Calculated properties

Si: silicon with 1 C, 1 O and 1 H added, in charge state −1, structure 6e2b45 by PBEsol -> E − E_start -2.02 eV